Within r2SCAN, an O atom (bonded to 1 In, 1 Ga and 2 Zn; 3.83 Å from the defect) at interstitial H (charge +1; as a hydroxyl; nearest metals Zn at 2.3 Å, Ga at 2.4 Å, Ga at 2.7 Å, Zn at 2.9 Å and Zn at 3.1 Å) in amorphous oxide with a metal composition of In:Ga:Zn = 1:1:2 (remark: such values missed their lab check; a learned potential made the glass; includes a lasting rearrangement of the glass) is found to have a ¹⁷O quadrupole coupling constant (C_Q) of -2.43 MHz and an asymmetry parameter η of the electric field gradient tensor of 0.60.
water-induced Si–N bond scission in aqueous Si(NH2)3-N(CH3)SiH3 (a molecular model of SiCN) (3 further explicit waters, in pure water, associative path) was studied in PBE0-D3(BJ)/SMD//B3LYP-D4 (remark: this method missed its lab check), where its Gibbs energy of the third reaction intermediate (adduct) minus the summed Gibbs energies of the individual reactants at 25 °C equals 54.3 kJ/mol, its ΔG(TS4) vs. separated reactants (Si–N cleavage, 25 °C) equals 66.3 kJ/mol and its Gibbs free energy change from the separated reactants to the product complex at 25 °C equals -50.4 kJ/mol.
Within r2SCAN, rhombohedral Li1 O3 Ta1 (space group R3c, rhombohedral) (LiNbO3-type structure, in shear on (01-12) along [01-1-1], other stresses relaxed) is found to have a smallest lithium–oxygen separation at maximum stress between atoms that were neighbours at zero strain of 2.04 Å, a max. Li-O interatomic distance at max. stress (zero-strain neighbor list) of 2.49 Å, a smallest tantalum–oxygen separation at maximum stress between atoms that were neighbours at zero strain of 1.92 Å and a max. Ta-O interatomic distance at max. stress (zero-strain neighbor list) of 2.08 Å.
Within RPBE + defect scattering theory, the lutetium self-interstitial (Lu_i) in orthorhombic Lu1 Si1 (space group Cmcm, orthorhombic) (remark: not checked against measurements) is found to have an orientationally averaged specific residual resistivity (dilute limit) of 37.3 μΩ cm per at.%.